First-principles data

formula, symmetry, theory, atomic volume [A^3/atom]
RhNi6O8, Fm-3m, r2SCAN meta-GGA, 9.7
Sm2Ni2Si2I, I4/mmm, r2SCAN meta-GGA, 21.9